Computed values

formula & symmetry & functional & remark & net magnetization [μB per atom] \\
\hline
orthorhombic WFe$_{4}$Pb$_{2}$ intermetallic & Ibam, #72 & DFT (r2SCAN) & - & 0.0 \\
trigonal Ba$_{2}$Be$_{2}$Al$_{2}$O$_{7}$ (barium beryllium aluminum oxide) & P312, #149 & DFT (r2SCAN) & - & 0.0 \\
orthorhombic Y$_{6}$SnS$_{4}$ (yttrium tin sulfide) & Cmcm, #63 & DFT (r2SCAN) & - & 0.0 \\
monoclinic HfTi$_{5}$N$_{5}$ (hafnium titanium nitride) & C2/m, #12 & DFT (r2SCAN) & - & 0.0 \\
In5N4 & R-3m & r2SCAN+rVV10 & the magnetic order is undecided & 0.0 \\
monoclinic La$_{2}$Hf$_{3}$Nb$_{2}$N$_{7}$ (lanthanum hafnium niobium nitride) & Pm, #6 & DFT (r2SCAN) & - & 0.0 \\
tetragonal Zr$_{6}$GeSb & P$\bar{4}$, #81 & DFT (r2SCAN) & - & 0.0 \\
orthorhombic Pd$_{3}$Sn$_{2}$Ge (palladium tin germanide) & Pnma, #62 & DFT (r2SCAN) & - & 0.0 \\
tetragonal TiPdPt$_{2}$ intermetallic & P4/mmm, #123 & DFT (r2SCAN) & - & 0.0 \\
monoclinic Li$_{4}$GaAl$_{3}$O$_{8}$ (lithium gallium aluminum oxide) & C2, #5 & DFT (r2SCAN) & - & 0.0 \\
tetragonal BaSm$_{2}$PdO$_{5}$ (barium samarium palladium oxide) & P4/mbm, #127 & DFT (r2SCAN) & 4f moments left out & 0.0 \\
trigonal ScH$_{2}$I & P$\bar{3}$m1, #164 & DFT (r2SCAN) & - & 0.0 \\
triclinic Bi$_{2}$Mg$_{16}$Cd$_{7}$Te$_{23}$ (bismuth magnesium cadmium telluride) & P1, #1 & HSEsol & - & 0.0 \\
monoclinic TlVO$_{3}$ (thallium vanadium oxide) & C2/c, #15 & DFT (r2SCAN) & - & 0.0 \\
monoclinic ordered W$_{0.5}$Mo$_{0.5}$Se$_{2}$ & Pm, #6 & r2SCAN+rVV10 & - & 0.0 \\
PdGaF7 & Cmcm & r2SCAN+rVV10 & - & 0.0 \\